GGA-PBE run on Ag2CuAl2 (#71), (010)-oriented surface, 3.9 Å thick film finished: density of states within about 0.2 eV of the Fermi energy = 0.537 states/eV per atom
GGA-PBEsol run on ScInAlGaO6 (#146) (remark: doubtful) finished: mh* (harmonic average over directions) = 1.555 m₀
HSE06 hybrid DFT run on CuGaSSe (#9), (010)-oriented surface, 3.8 Å thick film finished: electron affinity = 3.20 eV
r²SCAN+rVV10 run on Cu2As (#129), (100)-oriented surface, 7.5 Å thick film finished: calculated energy band gap = 0.00 eV
HSE06@PBE run on beta-Si3N4 (#176), (0001)-oriented surface, 4.4 Å thick film finished: electron affinity = 4.13 eV; vs lab value: Si3N4 (amorphous): electron affinity = 2.1 eV
GGA-PBEsol run on Mg3Au (#194), (0001)-oriented surface, 12.7 Å thick film finished: workfunction = 3.38 eV
DFT-LDA run on Ga6SeS5, cadmium at the gallium position (site 3 of 6) in a sheet, 1 in every 18 substituted (remark: doubtful) finished: cell spin magnetic moment = 0.500 Bohr magnetons, largest on-site spin moment = 0.049 Bohr magnetons
GGA-PBEsol run on RuB2 (#59), palladium at the ruthenium position, 1 in every 16 substituted finished: substitution energy E_sub = 2.24 eV
GGA-PBEsol run on NbAsP (#12), (100)-oriented surface, 4.0 Å thick film (remark: doubtful: it includes the strain energy of another functional's geometry) finished: surface formation energy = 1.55 J/m²
HSE06@PBE run on rutile SnO2 (#136), (100)-oriented surface, 9.5 Å thick film finished: electron affinity = 6.32 eV; vs lab value: SnO2 (P42/mnm): electron affinity = 4.8 eV
PW91 run on NiSi (#59), (010)-oriented surface, 8.2 Å thick film finished: workfunction = 4.90 eV; vs lab value: NiSi (Pnma): work function = 4.82 eV
DFT-LDA run on ordered Hf0.5Ti0.5Si (#26), (010)-oriented surface, 10.2 Å thick film finished: density of states within about 0.2 eV of the Fermi energy = 0.696 states/eV per atom
rVV10 run on ordered W0.5Mo0.5 (#65), (100)-oriented surface, 9.5 Å thick film finished: density of states within about 0.2 eV of the Fermi energy = 1.045 states/eV per atom
r2SCAN meta-GGA run on BaSrZrTiO6 (F-43m) finished: isotropic aggregate VS = 4.287 km s⁻¹, Debye temperature from elastic constants = 596.6 K
GGA-PBEsol run on Y2Sc3N5 (#139), (110)-oriented surface, 7.0 Å thick film finished: average nearest-neighbor distance = 2.222 Å, distance between the top and bottom atomic planes of the slab = 4.799 Å, separation of the closest pair of atoms = 2.140 Å
PBEsol+D3(BJ) run on CdZn2S2Se (#119), (100)-oriented surface, 5.9 Å thick film finished: VBM depth below vacuum = 5.72 eV
PET-OMat-S (machine-learned potential) run on WTaS2Se2 (#187), neutral lithium at an interstitial site, 24-atom host supercell, chemical potentials taken from the elemental phases (remark: doubtful: it includes the strain energy of another functional's geometry) finished: energy of formation = -1.10 eV
MACE-MPA-0 (machine-learned potential) run on IrPtGeSi (#26) finished: formation energy from the elements = -0.54 eV/atom
LAK run on LuOF (#166) (remark: doubtful: it includes the strain energy of another functional's geometry) finished: formation energy from the elements = -4.21 eV/atom
PET-OMat-S (machine-learned potential) run on ScInGa2O6 (#146), aluminum at the gallium position (site 1 of 2), 1 in every 8 substituted finished: substitution energy E_sub = -2.87 eV
AM05 run on PtPdGe2 (#31) finished: density of states within about 0.2 eV of the Fermi energy = 0.254 states/eV per atom
PBE+D3(BJ) run on GeSi2N4 (#11), (010)-oriented surface, 4.4 Å thick film finished: electron affinity = 5.17 eV
HSE06 hybrid DFT run on Hg3S2Te (P3m1), (11-20) surface, 8.8 Å film finished: calculated direct gap Eg,dir = 1.434 eV
TPSS run on Sc2InGaO6 (#146) finished: electron band mass = 0.37 m₀